r²SCAN predicts that SrCaZr3O8 [Cm] has a ΔE_f of -3.57 eV per atom. GGA-PBEsol gives tetragonal MnCo5Ga2 [I4/mmm] an electronic DOS in a window of about ±0.2 eV centered on the Fermi energy of 0.827 states/eV per atom, a spin polarization around the Fermi energy of -39.26 %, a maximum spin magnetic moment on a single atom of 2.827 μ_B, a magnetocrystalline anisotropy energy E_MCA (positive favors an easy axis) of -0.027 meV atom⁻¹, a K_u of -0.384 MJ/m³ and a μ_orb of the most magnetic element of 0.013 μ_B. rev-vdW-DF2 gives gamma-CuTi-type TiAg ([110] axis strained uniaxially by +0.8%) (remark: doubtful) an average band velocity magnitude at E_F of 3.435 10⁵ m/s. GGA-PBEsol predicts that YLuK2F8 [P4/mmm] has a hole conductivity effective mass (directional harmonic mean) of 2.621 m_e. mBJ predicts that Cs2AlGaC4O12 [P-1] (+2% uniaxial strain along [100], other dimensions held) has a median of the optical transition energies of 15.43 eV. HSE12 predicts that rhombohedral Fe7Re6 [R-3m] has an electronic DOS in a window of about ±0.4 eV centered on the Fermi energy of 0.435 states/eV per atom, a spin polarization around the Fermi energy of -21.71 % and a maximum spin magnetic moment on a single atom of 3.136 μ_B. MACE-MPA-0 (machine-learned potential) gives monoclinic NiAgCo3 [Cm] a bulk modulus of 162 GPa. PET-OMat-S (machine-learned potential) predicts that rhombohedral Sc4AgNi2Hg [R-3m] has an isotropic shear modulus μ (Hill approximation) of 24.49 GPa, an isotropic Young's modulus in the Voigt–Reuss–Hill (VRH) scheme of 67.34 GPa, a C11 of 127.6 GPa, a C12 of 74.63 GPa, a C13 of 69.50 GPa and a C33 of 126.4 GPa.